Task: estimate the r2SCAN result for an O atom (bonded to 3 In at 2.09 to 2.14 Å) in a-In–Ga–Zn–O with cation ratio In:Ga:Zn = 2:1:3 (pristine, quenched model 6) (remark: such values missed their lab check; a learned potential made the glass).
Answer: quadrupole coupling C_Q of ¹⁷O 5.21 MHz and field-gradient asymmetry η 0.31

Task: estimate the RPBE on rescaled r2SCAN geometries result for a S interstitial defect (S(i)) in Ti2N (P4_2/mnm) (ground-state site, S displaces host N from its site, 6-fold Ti coordination, ejected N off the lattice, S from gaseous S2) (remark: not checked against measurements; the lowest interstitial has a host atom off its site, which may take a high barrier to reach; in the undisturbed crystal it would dissolve less, bind to vacancies more strongly and perhaps move faster).
Answer: solution energy (without zero-point energy) -0.29 eV and solution energy (with zero-point energy from r2SCAN) -0.23 eV

Task: estimate the r2SCAN ΔSCF on HSE06 geometries result for an O atom (bonded to 4 Hf at 2.05 to 2.30 Å; 2.5 Å from the defect's centre; 3.4 Å into the amorphous HfO2 from the interface) at an O vacancy (charge +2; 2.7 Å into the amorphous HfO2 from the interface) in a stack of HfO2/Si(001) interface (remark: atoms' shifts narrowly missed their lab check; one small model of the interface; includes a wider rearrangement of the stack; atoms move off their sites).
Answer: core-level O 1s binding-energy shift (relative to the mean line inside the amorphous HfO2 without the defect) 0.44 eV

Q: What does PBEsol on HSE06 geometries give for a Zr–Ti defect pair (Zr(Al)–Ti(Al)) in AlN (charge -1, spin 1/2, about Cs symmetry, nucleus: Al with 4 N at 1.80 to 1.91 Å, 3.19 Å from the atom with the most spin, mean of 2 alike) (remark: the ground state is unsure; the isotropic part lacks core polarization)?
A: The isotropic ²⁷Al hyperfine coupling a is 22.0 MHz and the axial ²⁷Al hyperfine coupling b (A∥ = a + 2b) is 1.45 MHz.

Q: What does PBEsol + Landauer transport give for W substituting for Ru at the Σ5 (210)[001] symmetric tilt grain boundary in CsCl-type RuAl (0.84 solute atoms per nm²) (remark: the same calculation in r2SCAN missed its lab check on pure metals' clean boundaries; may not be converged)?
A: The specific resistance added to the clean boundary's is 0.23 fΩ m², the specific resistance is 1.93 fΩ m², the mean electron reflection probability is 72.1 % and the Landauer conductance per area is 0.3731 ×10¹⁵ S/m².

Q: What does r2SCAN+rVV10 give for the reaction O-SiHMe2* + O3 → O-SiMe2(OOOH)* (oxidant's insertion; following O-H* + SiH2Me2 → O-SiHMe2* + H2; the grafted Si is bonded to one O of the surface) on OH-terminated α-cristobalite SiO2(101), 4.9 single SiOH/nm² (1.63 nm² slab cell) (remark: not checked against measurements; one determinant describes ozone poorly)?
A: The activation barrier (from the adsorbed state) is 0.06 eV, the transition-state energy (relative to the separated reactants) is -0.31 eV, the reverse barrier is 3.59 eV and the overall barrier (largest rise from any state to a later one) is 0.06 eV.

Task: estimate the HISS result for a H–Ti defect pair (H(i)–Ti(Ga)) in monoclinic Ga2O3 (on Ga bonded to 6 O at 2.00 Å on average, magnetization 0 μB per cell at charge +2 and 1 μB per cell at charge +1, not the lowest-energy form at charge +1) (remark: the pair isn't bound at some charges).
Answer: mass-weighted displacement ΔQ between the charge states (+2/+1) 1.58 amu^½ Å and largest displacement of an atom between the charge states (+2/+1) 0.13 Å

Task: estimate the r2SCAN result for a Zn atom (bonded to 4 O; 2.70 Å from the defect) at an O vacancy holding two H (charge +2; as one H on metal and a hydroxyl; the missing O was bonded to 2 Ga and 1 Zn; nearest metals Zn at 1.7 Å, Ga at 1.8 Å, Ga at 3.1 Å, Ga at 3.3 Å and Ga at 3.3 Å) in non-crystalline Ga-Zn oxide of metal composition Ga:Zn = 2:1 (remark: not checked against measurements; a learned potential made the glass; includes a lasting rearrangement of the glass; without the cell's charged background, about 0.2 eV higher per unit of positive charge; with the core hole its sign may differ).
Answer: initial-state Zn 1s binding-energy shift (relative to its element's mean in the defect-free film) 0.41 eV and initial-state Zn 1s binding-energy shift (relative to the same atom without the defect) 0.10 eV

Task: estimate the HSE06 result for an O–Hf defect pair (O(i)–Hf(In)) in cubic In2O3 (charge 0, spin 1/2, on the In site with 6 O at a mean 2.19 Å, about C1 symmetry, nucleus: In with 6 O at 2.12 to 2.27 Å, 2.58 Å from the atom with the most spin) (remark: this charge is never the stable one).
Answer: net spin on the atom (in its Voronoi cell) 0.002 electrons, net s spin on the atom (in its PAW sphere) -0.003 electrons, net p spin on the atom (in its PAW sphere) -0.001 electrons and net d spin on the atom (in its PAW sphere) 0.003 electrons

Q: What does transition-state theory with Eckart tunneling on PBE0-D3(BJ)//ωB97X-D3(BJ) give for the gas-phase oxidative addition Rh(CH2CHCH2)(CO) + HF → RhH(CH2CHCH2)F(CO) (remark: the same calculation in ωB97M-V missed its lab check on rates; may be far slower at low pressure)?
A: The log10 of the rate constant in cm³ molecule⁻¹ s⁻¹ (100 °C, high-pressure limit) is -18.5, the log10 of the rate constant in cm³ molecule⁻¹ s⁻¹ (200 °C, high-pressure limit) is -17.4, the log10 of the rate constant in cm³ molecule⁻¹ s⁻¹ (300 °C, high-pressure limit) is -16.6 and the log10 of the rate constant in cm³ molecule⁻¹ s⁻¹ (400 °C, high-pressure limit) is -16.1.

Task: estimate the optB88-vdW//rev-vdW-DF2 result for the reaction SiH3CH3* → CH3* + SiH3* on Co/Si-terminated CoSi(100) precovered with 3.2 Me-amd per nm² (1.56 nm² cell, Me-amd: N,N'-dimethylacetamidinate) (remark: the same calculation in rev-vdW-DF2 missed its lab check on clean surfaces' barriers; the layer has a lower arrangement that the search missed; the clean surface was searched harder than the layer; the clean surface's cell may differ in width; the clean surface's value is doubtful).
Answer: energy of the transition state less that on the clean surface, both relative to the gas 1.13 eV

Q: What does r2SCAN give for a Zn atom (bonded to 4 O; 2.68 Å from the defect) at interstitial H (charge -1; as a hydroxyl; nearest metals Zn at 2.4 Å, Ga at 2.4 Å, Zn at 2.5 Å, Zn at 2.7 Å and Zn at 2.7 Å) in non-crystalline Ga-Zn oxide of metal composition Ga:Zn = 1:5 (remark: not checked against measurements; a learned potential made the glass; metals trap two of the electrons, and in HSE06 such forms are almost never as stable as charge +1; includes a lasting rearrangement of the glass; without the cell's charged background, about 0.2 eV higher per unit of positive charge; with the core hole its sign may differ)?
A: The initial-state Zn 1s binding-energy shift (relative to its element's mean in the defect-free film) is 0.30 eV and the initial-state Zn 1s binding-energy shift (relative to the same atom without the defect) is 0.03 eV.

Task: estimate the rev-vdW-DF2 result for an ordered monolayer of the thiol C11H25NS (R-SH → RS* + ½ H2, R = 11-aminoundecyl) on bare Pt(111) (3.75 molecules per nm², 1 per cell) (remark: this kind of calculation missed its lab check; such tilts were far too large).
Answer: tilt of the tails from the surface normal 48 degrees

Q: What does r2SCAN give for a freestanding 0.49 nm thick membrane with (100) surface orientation, made of PtAl2 (Fm-3m) (3-layer slab, Al-terminated on both sides) (remark: this method missed its lab check on elements' work functions; may not be converged in k-points)?
A: The work function is 4.33 eV.

Task: estimate the r2SCAN result for a C–Al defect pair (C(N)–Al(Si)) in Si2N2O (Cmc2_1) (charge 0, atom: C with 2 Si at 1.82 Å and 1 Al at 1.96 Å, part of the defect).
Answer: Bader charge of C (ground state) -1.76 e

Q: What does PBEsol on HSE06 geometries give for a Ta–Ga defect pair (Ta(Zr)–Ga(Zr)) in monoclinic ZrO2 (P2_1/c) (charge +1, spin 1/2, about C1 symmetry, nucleus: Ga with 6 O at 1.91 to 2.15 Å, part of the defect, 2.15 Å from the atom with the most spin) (remark: a lower, rearranged state exists; the isotropic part lacks core polarization)?
A: The isotropic ⁶⁹Ga hyperfine coupling a is -50.9 MHz and the axial ⁶⁹Ga hyperfine coupling b (A∥ = a + 2b) is -0.80 MHz.